Simulation summary

* Ti6SnSb2 in P-62m, (10-10) surface, 12.4 Å film: DFT (PBEsol) surface energy 1.73 J/m2
* (110) Sc₃VRu₄ surface in P4/mmm, 10.9 Å thick: GAM (remark: doubtful: it includes the strain energy of another functional's geometry) surface energy 2.13 J/m2